Computed values

r2SCANh run on antifluorite dimagnesium silicide, -3.6% uniaxial strain along [001] finished: calculated band gap = 0.52 eV [expt.: unstrained Mg2Si (cubic, Fm-3m): band gap = 0.77 eV]
vdW-DF3-opt2 run on NaNbO2 [R3m] finished: mean electron mass = 0.99 electron masses